DFT results

PBE predicts that orthorhombic ordered KTa₀.₅Nb₀.₅O₃ (space group Pmm2) has a mean atomic volume of 13 A^3/atom.
LAK predicts that hexagonal ordered Sn₀.₅Ge₀.₅ (space group P6₃mc) (remark: doubtful: it includes the strain energy of another functional's geometry) has a heat of formation of 0.1 eV per atom.
PBE gives HfS2 (space group I41/amd) a min. optical phonon freq. at Γ (imag. as negative) of 39.82 cm⁻¹.
PBE gives rhombohedral Ag₃Cu₃Al₂ (space group R3̄m) a density of 7.866 g/cc, an average distance from each atom to its closest neighbor of 2.567 angstrom, a unit-cell parameter a of 4.341 angstrom, a unit cell dimension c of 22.05 angstrom and a mean Ag-site bond distance (CN = 8) of 2.739 angstrom.